Compound & Space group & System & Theory & Remark & Result & experimental value \\
\hline
B$_{2}$SO$_{6}$ & C2 & - & r²SCAN+rVV10 & - & ΔH$_{f}$ -1.98 eV per atom & - \\
Sc$_{2}$MoC$_{2}$N & P6$_{3}$/mmc & at: M & r²SCAN, harmonic & - & r2SCAN wavenumber of the lowest Γ-point optical phonon (negative when imaginary) 92 cm⁻¹; highest Γ-point phonon frequency without LO-TO splitting (r2SCAN) 660 cm⁻¹; DFT (r2SCAN) frequency of the lowest-lying period-doubling lattice mode (imaginary taken as negative) -81 cm⁻¹; frequency of the leading phonon instability in r²SCAN (negative, 0 if no mode is unstable) -81 cm⁻¹; ω$_{max}$ (r2SCAN) 670 cm⁻¹; softest M-point phonon frequency from the r2SCAN meta-GGA (imaginary given as negative) -81 cm⁻¹ & - \\
AlIBr$_{4}$ & C2/c & - & HSE06 & - & calculated E$_{gap}$ 2.35 eV & - \\
ZnGa$_{2}$GeO$_{6}$ & R3 & - & r2SCAN & - & hole effective mass in the heaviest direction 3.76 m₀; energy separation between the highest and second-highest valence bands at the VBM k-point 0.14 eV; smallest splitting between the lowest and next conduction bands near the conduction band minimum 3.76 eV; minimum VB1–VB2 splitting over states near the VBM 0.00 eV & - \\
YB$_{3}$O$_{6}$ & Pca2$_{1}$ & - & r²SCAN+rVV10 & - & magnetic moment per atom 0.00 μB/atom & - \\
MgPtGe & F-43m & - & PBEsol & - & mass density 8.85 g/cc; N(E$_{F}$) 0.45 per eV per atom & - \\
WRu2B5 & P-3m1 & - & r2SCAN & - & magnetic moment per atom 0.00 μB/atom & - \\
potassium cadmium antimonide KCdSb & P6$_{3}$/mmc & - & r²SCAN+rVV10 with independent particles and HSE06's gap, where absorption reaches 1 per μm & - & photon energy at which the absorption coefficient reaches 1 μm⁻¹ 0.85 eV & - \\
lithium titanium phosphide Li$_{5}$TiP$_{3}$ & C2/m & - & r²SCAN+rVV10 & - & magnetic moment per atom 0.00 μB/atom & - \\
LuZnSi & P-6m2 & - & PBEsol & - & magnetic moment per atom 0.00 μB/atom & - \\
BaAgO3 & Pm-3m & - & r2SCAN & - & mass density 6.94 g/cc; E$_{coh}$ 3.90 eV per atom; N(E$_{F}$) 0.595 per eV per atom & - \\
D022 NbAl$_{3}$ & - & - & PBEsol, fully quasi-harmonic & - & PBEsol orientation-averaged coefficient of linear thermal expansion α at room temperature in the full quasiharmonic approximation 9.3 ppm/°C & - \\
Cs$_{2}$(NO$_{2}$)Cl & Amm2 & - & HSE06+D3 & - & V/N 24.9 Å³ per atom & - \\
ThCo3B & R-3m & - & r2SCAN & - & ΔH$_{f}$ -0.20 eV per atom & - \\
Fe2CrSi & Fm-3m & - & PBE & - & mass density 7.29 g/cc; E$_{compound}$ − E$_{competing}$ phases 64 meV per atom; E$_{coh}$ 4.89 eV per atom; N(E$_{F}$) 0.87 per eV per atom & - \\
NaZn4SbTe3 & P63mc & - & r2SCAN & - & V/N 27.2 Å³ per atom & - \\
intermetallic Mg$_{5}$CuHg$_{3}$ & P$\bar{3}$1m & - & r2SCAN & - & V/N 19.4 Å³ per atom & - \\
beta-TeO$_{2}$ & - & temperature: 300, bands: hse06, carriers: holes, doping: 19 & r²SCAN's bands fitted to HSE06's (with spin-orbit coupling) & - & E$_{g}$ of the adopted band structure in HSE06 with spin-orbit interaction 3.34 eV & - \\
arsenopyrite-type RuSbS & - & - & r2SCAN & - & mass density 7.63 g/cc; E$_{compound}$ − E$_{competing}$ phases -40 meV per atom; E$_{coh}$ 4.47 eV per atom & density 7.76 g/cm³ (arsenopyrite type, 298 K, X-ray density) \\
CsCl-type TlBr & - & - & DD-RSH-CAM with spin-orbit coupling & - & calculated DD-RSH-CAM direct–fundamental gap difference E$_{g}$,dir − E$_{g}$ 0.44 eV & - \\
intermetallic Rh$_{3}$Pb$_{4}$Sn$_{3}$ & Im$\bar{3}$m & - & r2SCAN & - & V/N 22.6 Å³ per atom & - \\
silver copper gallium oxide Ag$_{2}$Cu$_{2}$Ga$_{6}$O$_{9}$ & P2$_{1}$/m & - & r2SCAN & - & V/N 11.6 Å³ per atom & - \\
NaBa2As & R-3m & - & HSE06 & - & mass density 3.17 g/cc; E$_{compound}$ − E$_{competing}$ phases 10 meV per atom & - \\
Pb$_{2}$PaO$_{4}$Cl & P4/mmm & - & r2SCAN & - & mass density 8.98 g/cc; E$_{compound}$ − E$_{competing}$ phases -42 meV per atom; E$_{coh}$ 5.60 eV per atom & - \\
NaCuCO3 & Pnma & - & r²SCAN+rVV10 with independent particles and HSE06's gap, where absorption reaches 1 per μm & 0.39 eV above the gap & photon energy at which the absorption coefficient reaches 1 μm⁻¹ 3.57 eV & - \\
SnSe & Ama2 & - & r²SCAN+rVV10 & - & mass density 6.09 g/cc; E$_{coh}$ 3.55 eV per atom & SnSe (Pnma): cohesive energy 619 kJ/mol (heats of formation); SnSe (orthorhombic distorted rock salt, Pnma): density 6.18 g/cm³ (300 K) \\
yttrium titanium oxide Y$_{2}$Ti$_{3}$O$_{9}$ & Cc & temperature: 300 & PET-MAD, anharmonic (SCPH), static frequency at 300 K, on a structure that the potential relaxed and DFT didn't & - & static frequency of the lowest Γ-point optical phonon at room temperature from SCPH with a machine-learned potential 51 cm⁻¹ & - \\
protactinium platinum phosphide PaPtP & P$\bar{6}$m2 & element: Pt & r²SCAN, with a core hole & - & mean Pt 4f7/2 core-level binding energy from core-hole calculations 72.93 eV; span of 4f7/2 XPS binding energies over all platinum sites 0.00 eV & - \\
intermetallic CaMgIn & Pnma & - & r2SCAN & - & mass density 3.61 g/cc; E$_{compound}$ − E$_{competing}$ phases 6 meV per atom; E$_{coh}$ 2.48 eV per atom; N(E$_{F}$) 0.57 per eV per atom & - \\
Rb2OsRe2O12 & I41/a & - & r²SCAN, of the electrons alone, at long wavelengths & - & refractive index (RI) 1.563; birefringence 0.042 & - \\
ScTi2AlC & P4/mbm & - & r²SCAN+rVV10 & - & V/N 15.5 Å³ per atom & - \\
Pt2Si & I4/mmm & - & r2SCAN & - & flat-surface solar absorptance 33 %; −Re(ε)/Im(ε) at a wavelength of 633 nm 0.36; 633 nm reflectivity 64 %; visible light transmission (VLT) at 10 nm film thickness 27 % & - \\